Pt3Ag2 [P-3m1] / MS0 / computed bandgap energy 0.00 eV
YInAl2N4 [I-4] / DFT-r2SCAN / unit-cell parameter a 4.847 Å / unit-cell edge length c 9.012 Å / density ρ 4.921 g/cm^3 / mean distance to the closest neighbouring atom 1.981 Å / distance from yttrium to the closest atom in its first coordination shell 2.246 Å / longest Y–X distance (X = first-shell neighbor) 2.246 Å
Ti3C2N [Immm] / PBEsol+DMFT / max. long-lived d moment (PM state) 0.061 μB / highest instantaneous on-site magnetic moment of the d electrons 1.479 μB / quasiparticle mass enhancement 1.100
Y2CuAl [Fm-3m] / WC (remark: doubtful: it includes the strain energy of another functional's geometry) / ΔHf -0.28 eV/atom